- amorphous Ga-Zn oxide (Ga:Zn = 5:1), O atom (bonded to 2 Ga and 1 Zn at 1.88 to 2.00 Å), defect-free, quenched sample 8: r2SCAN (remark: such values missed their lab check; a learned potential made the glass) ¹⁷O quadrupole coupling C_Q (eQV_zz/h) 5.39 MHz, electric field gradient asymmetry parameter 0.33
- indium gallium oxide (amorphous, 3 In per 1 Ga), O atom (bonded to 2 In and 1 Ga; 3.65 Å from the defect) at an O vacancy (charge +2; the missing O was bonded to 3 In; nearest metals In at 2.5 Å, In at 2.6 Å, In at 2.9 Å, Ga at 3.1 Å and In at 3.2 Å): LAK on r2SCAN geometries (remark: such values missed their lab check; a learned potential made the glass; includes a lasting rearrangement of the glass) ¹⁷O quadrupole coupling C_Q (eQV_zz/h) -2.69 MHz
- gallium zinc oxide (amorphous, 1 Ga per 1 Zn), O atom (bonded to 2 Ga and 1 Zn at 1.85 to 1.98 Å), undefected host, quenched structure no. 7: r2SCAN (remark: such values missed their lab check; a learned potential made the glass) ¹⁷O quadrupole coupling C_Q (eQV_zz/h) 5.68 MHz, electric field gradient asymmetry parameter 0.18
- amorphous In-Zn oxide (In:Zn = 2:1), O atom (bonded to 4 In; 3.59 Å from the defect) at interstitial H (charge -1; as H on metal; nearest metals Zn at 1.7 Å, In at 2.1 Å, In at 2.2 Å, In at 3.0 Å and In at 3.0 Å): r2SCAN (remark: such values missed their lab check; a learned potential made the glass; usually not the lowest form at this charge) ¹⁷O quadrupole coupling C_Q (eQV_zz/h) -2.81 MHz, electric field gradient asymmetry parameter 0.45